compound, space group, method, remark, net moment [μB/atom]
NiVF4, Cmmm, r2SCAN+U, -, 0.2
Cu2SnBr6, C2/m, r2SCAN+rVV10, -, 0.0
Li2CoO3, C2/m, r2SCAN+U, -, 0.2
RbLiOs2O6, P6_3/mcm, r2SCAN, -, 0.0
Li4CuNBr2, Immm, r2SCAN, -, 0.0
RbIrO2, R-3m, r2SCAN, -, 0.0
NaB3CN2, Cmcm, r2SCAN, -, 0.0
KHSeO4, P2_1/c, r2SCAN+rVV10, -, 0.0
LiGdS2, R-3m, PBE, -, 0.0
AlV2S4, I4_1/amd, r2SCAN, -, 0.0
Ba2NF, R-3m, r2SCAN, -, 0.0
Gd2B3, Cmcm, r2SCAN, -, 3.0
Hg2SnF6, C2/m, r2SCAN, -, 0.0
LiYSe2, R-3m, r2SCAN, -, 0.0
TlAg2EuTe4, P4mm, r2SCAN+rVV10, the magnetic order is undecided, 0.9
KMg2AlTe4, P3_121, HSEsol, -, 0.0
Sr2CoTcO5, Pnma, r2SCAN+U, -, 0.0
KBi2FeO6, R3, r2SCAN, -, 0.0
SrNpF6, P2_1/m, r2SCAN, -, 0.0
Be4OF6, C2, r2SCAN+rVV10, -, 0.0
In3SbSeS2, P3m1, r2SCAN+rVV10, -, 0.0
Lu2MgHfO6, R3, r2SCAN, -, 0.0
FrLiMg2Bi2, P-3m1, r2SCAN, -, 0.0
Li2LuYTe4, P-3m1, r2SCAN+rVV10, -, 0.0